First-principles data

The (11-20) surface of Hg5SSe2Te2 [R3m] (6.6 Å film) was studied in PBE (remark: doubtful: it includes the strain energy of another functional's geometry), where its specific surface energy equals 0.11 J m⁻².
Within LDA, a 2D slab of rhombohedral Mn2SbPSe6 [R3] (1-layer) is found to have a net magnetic moment μ of 0.80 μ_B/atom.
Within PET-OMAD-S (machine-learned potential), an arsenic atom occupying a silicon lattice site in 3R-CaSi2 (1 in every 32 substituted) is found to have a substitutional energy of -0.18 eV.
Within PBEsol, a (11-20)-oriented surface of trigonal ZnCdSeTe [P3m1] (6.4-Å-thick slab) is found to have a specific surface energy of 0.21 J m⁻².